Computed values

formula, case, functional, q_Bader(O) for one atom 2.9 Å from the defect center [e], q_Bader(Hf) for one atom 3.0 Å from the defect center [e], q_Bader(O) for one atom 3.2 Å from the defect center [e], q_Bader(O) for one atom 3.4 Å from the defect center [e], q_Bader(O) for one atom 3.5 Å from the defect center [e], q_Bader(Hf) for one atom 3.5 Å from the defect center [e]
baddeleyite-type HfO2, "(In_Hf + C_O) complex, defect charge +3, O site with CN = 3, host d(O–Hf) = 2.04–2.14 Å", r2SCAN meta-GGA, -1.33, 2.62, -1.29, -1.30, -1.37, 2.61